Calculated properties

1. the aqueous oxidation of the Ge-H bond of GeH3-H by peracetic acid with HF, 3 further explicit waters, etchant at 1 mol/L, its parts already together, one-step oxidation: LC-ωPBE-D3(BJ)/SMD//B3LYP-D4 (remark: this method missed its lab check) free energy of the pre-reaction complex with respect to the isolated reactants at 25 °C 20.9 kJ/mol, Gibbs energy of the transition state relative to the separated reactants (Ge-O forms, H-O forms, Ge-H breaks, O-O breaks and H transfer, 25 °C) 156.0 kJ/mol, G$_{rel}$ of the product complex (25 °C, reference: infinitely separated reactants) -359.7 kJ/mol
2. initially clean Ir(100) after adsorption of 3.4 Br atoms per nm², periodic surface cell, 1.18 nm² in area: r²SCAN+rVV10 (remark: from a provisional projection) mean ICOHP per Br-Ir bond, added Br with 2 Ir neighbors -2.32 eV, mean ICOBI per Br–Ir bond, added Br with 2 Ir neighbors 0.37